DFT results

wurtzite beryllium monoxide, Va(O), net spin 1 μB at charge -1 and 0 μB at charge -2 | HISS + one-dimensional multiphonon theory with HSE06 coupling (remark: one charge is never the lowest (negative U); such values missed their lab check badly, and real capture can be far faster) | direct MPE electron capture cross section at room temperature (initial charge -1): 6.6e-19 cm²
indium gallium oxide (amorphous, 1 In per 5 Ga), In atom (neighbours O at 2.08, 2.11, 2.16, 2.25 and 2.26 Å; nearest metal Ga at 3.14 Å), defect-free, quenched sample 3 | LAK ΔSCF on r2SCAN geometries (remark: not checked against measurements; a learned potential made the glass) | ΔBE(In 3d) relative to the In mean in the defect-free film: 0.21 eV
monoclinic gallium sesquioxide, Mn(Ga), octahedral Ga site, charge +1, 3 unpaired electrons, no free-carrier scattering, averaged over directions | r2SCAN + T-matrix and Boltzmann transport (remark: this method missed its lab check on dopants that give free carriers; the defect's scattering is probably a little low; leaves out scattering by the defect's spin or reorientation) | concentration of defects at which the phonon thermal conductivity at room temperature falls by 10%: 2.3e+20 cm^-3
Sn-O bond cleavage of the Sn(CH₃)₂(OH)-OSn(OH)₂CH₃ cluster for a tin-oxo resist, by OH⁻ anion in aqueous solution, 3 further explicit waters, etchant at 1 mol/L, hydrolysis | ωB97M-V/C-PCM//B3LYP-D4 (remark: this method missed its lab check; the change with temperature is unreliable; rough, as its top isn't a saddle; the metal has fewer neighbors than in many solids, so may react far more easily than its film; the metal may hold too few waters; ωB97M-V's barriers on metals are below measured ones; forms with a further bridge, which can be much lower, were left out) | common logarithm of the transition-state theory (TST) rate per bond per second in 1 molar etchant at 80 °C: 10.2
a 2-atom Co cluster on α-cristobalite SiO2(101) with 4.9 Cl per nm², lowest form found, unreacted with the surface | HSE06+D3(BJ)//r2SCAN+rVV10 (remark: the same calculation in r2SCAN+rVV10 missed its lab check; rests on an intact structure that is metastable against reacting with the surface; the flat form may be barely stable, or a saddle) | binding energy per atom relative to free atoms (positive = bound): 0.95 eV
hydroxylated m-HfO₂(1̄11) with 2.3 terminal and 2.3 bridging OH groups per nm², gain peak (mostly the C-H stretch of CH bonded to two C and Ru; the lower in wavenumber of 2 such) in the infrared difference spectrum (after less before, reacting groups only, field normal to the surface, 20 cm-1 line width) of the step O-H* + Ru(EtCp)(dmpd) → O-Ru(EtCp)* + Hdmpd (dmpd = 2,4-dimethylpentadienyl), 1.3 nm² cell | r2SCAN+rVV10 (remark: such values missed their lab check in r2SCAN+rVV10; the product may have lower forms) | harmonic wavenumber: 3192 cm-1
an extra Sb atom in amorphous Ta50N32O18, relaxed from the largest voids, mean over sites | PBEsol on r2SCAN geometries (remark: the same calculation in r2SCAN missed its lab check; a learned potential made the glass; the glass settled further at some sites; single hops understate the barrier to diffusion) | smallest single-jump activation barrier: 2.16 eV | solution energy at the transition state of the lowest-barrier hop (bulk Sb reference): 3.02 eV
(0001)-oriented wurtzite-phase ZnO, surface-hydroxylated to 5.6 bridging OH groups/nm², surface O atom (bonded to H and Zn, and to In of the adsorbate; donating an H bond to O; 0.6 Å above the adsorbate-free surface's top heavy atom) beside the adsorbed product of the step O-H* + In(NMe2)3 → O-In(NMe2)2* + HNMe2, coverage 0.92 per nm² | r2SCAN+rVV10 (remark: the slab has an unscreened polarization field; the product may have lower forms) | internuclear distance of the oxygen-hydrogen bond: 0.97 Å | internuclear distance of the oxygen-zinc bond: 1.96 Å | O(surface)-In(adsorbate) bond distance: 2.13 Å | H···A contact length of the donated hydrogen bond (A = O): 1.95 Å